Calculated properties

Calculations on PbCu2O4 in No. 88 with HSE06 yield a theoretical band gap of 0.53 eV.
With r2SCAN+rVV10, we obtain for AgCu2AsS4 in No. 31 a volume of 19.2 Å³ per atom.
With HSE06, we obtain for RbBC7 in Ama2 a theoretical band gap of 0.66 eV.
With r2SCAN+rVV10, we obtain for Nb2VS4 in No. 59 a volume of 17.1 Å³ per atom.
With r2SCANh, we obtain for Li3Ag2Al5S10 in No. 33 a net magnetic moment of 0.00 μB per atom.
Calculations on the (2 1 0) surface of magnesium tetraborate (MgB4O7) in No. 63 with r2SCAN+rVV10 yield a surface energy of 1.08 J/m².
With r2SCAN, we obtain for LaCuO3 in Pm-3m a largest atomic moment of 0.67 μB, a magnetisation of 0.00 T and a lead of parallel spins over the best other order of -52 meV per magnetic atom.
With r2SCAN, we obtain for Nb4C3N in No. 194 a bulk modulus of 312 GPa.
With r2SCAN, we obtain for Sr2LaScO5 in No. 14 a volume of 15.5 Å³ per atom.
Calculations on the (1 0 0) surface of Cs2SiP2 in No. 72 with r2SCAN yield a surface energy of 0.16 J/m².
With r2SCAN+rVV10, we obtain for AuSbF2 in C2 a formation energy of -1.62 eV per atom.
With HSE06, we obtain for HfZrSe2S2 in No. 10 a theoretical band gap of 1.14 eV.
Calculations on LiScTe2 in No. 166 with r2SCAN yield a theoretical band gap of 0.84 eV.
Calculations on Li3Sc4Cu4BeGa3 in No. 160 with r2SCAN yield a volume of 15.1 Å³ per atom.
Calculations on Sr3ZrSe5 in No. 63 with r2SCAN yield a theoretical band gap of 0.45 eV.
Calculations on Ti3PtP2 in No. 62 with r2SCAN+rVV10 yield a volume of 15.2 Å³ per atom.